Computed values

At the LDA level, Te substituting for Sb (next to 1 Ga and 3 In) in Ga2InAsSb2 [P3m1] (substituted fraction x = 1/8) shows a DOS near EF (about ±0.4 eV) of 0.129 states/eV per atom.
According to r²SCAN, Zr substituting for Ta (site 2 of 2) in Hf2Ta2NbC5 [Cm] (1 in 6) has a DOS near EF (about ±0.4 eV) of 0.251 states/eV per atom.
According to vdW-DF-C09, TaMoN2 (tantalum molybdenum nitride) [P3m1] has a DOS near EF (about ±0.4 eV) of 0.320 states/eV per atom.
At the AM05 level, Sb substituting for Ge in Si2CGe [P-4m2] (1 in 8) shows a DOS near EF (about ±0.4 eV) of 0.165 states/eV per atom.
At the PBE level, Sb substituting for P in filled skutterudite LaOs4P12 [Im-3] (substituted fraction x = 1/24) (remark: doubtful) shows a DOS near EF (about ±0.4 eV) of 0.226 states/eV per atom.
According to PBEsol, Ta substituting for Sc in CsCl-type ScRu (substituted fraction x = 1/16) has a DOS near EF (about ±0.4 eV) of 0.781 states/eV per atom.
At the rev-vdW-DF2 level, Cl substituting for Br in RuBr3 (ruthenium bromide) [P63/mcm] (substituted fraction x = 1/18) (remark: doubtful) shows a DOS near EF (about ±0.4 eV) of 0.627 states/eV per atom.
According to PBEsol, TiNbRu4Al2 [R-3m] has a DOS near EF (about ±0.4 eV) of 0.463 states/eV per atom.
According to PBE, Al substituting for Ni (site 2 of 3) in CoNi3Si4 [Pm] (under +2% of biaxial strain in the (100) plane (on the ordered crystal's own axes), 16.7% Al) has a DOS near EF (about ±0.4 eV) of 0.335 states/eV per atom.
According to PBEsol, PtPd5Si3 (platinum palladium silicide) [Cm] has a DOS near EF (about ±0.4 eV) of 0.209 states/eV per atom.
At the PBE level, Zn substituting for Al (site 1 of 2) in D022 TaAl3 (Zn doping level: 6.67%) shows a DOS near EF (about ±0.4 eV) of 0.213 states/eV per atom.
According to PW91, HfSnS4 (hafnium tin sulfide) [C2/m] has a DOS near EF (about ±0.4 eV) of 0.105 states/eV per atom.
According to PBEsol, Hf substituting for Al in Al2PBi [R-3m] (-1.2% equibiaxial strain parallel to (0001), Hf doping level 3.12%) has a DOS near EF (about ±0.4 eV) of 0.392 states/eV per atom.
According to optB86b-vdW, Ir2Rh3NiAl6 intermetallic [Pmmm] has a DOS near EF (about ±0.4 eV) of 0.382 states/eV per atom.
At the PBE level, Bi substituting for Sn (site 1 of 2) in Li3Ag3Sn2 intermetallic [Pmm2] (substituted fraction x = 1/8) shows a DOS near EF (about ±0.4 eV) of 0.268 states/eV per atom.
At the LDA level, Sb substituting for Sn in SnCSi6 [R3m] (1 in 4) shows a DOS near EF (about ±0.4 eV) of 0.173 states/eV per atom.